Calculated properties

| compound | case | method | remark | ΔEB(Pb 4f) relative to Pb_Ga (q = +1) [eV] |
|---|---|---|---|---|
| wurtzite GaN | Pb dopant on a Ga site (Pb_Ga), charge -1, atom: Pb with 4 N at 2.33 to 2.41 Å, part of the defect | PBEsol ΔSCF on r2SCAN geometries | such values missed their lab check, which had only other elements; the frozen core may make Pb's shifts too large | -2.12 |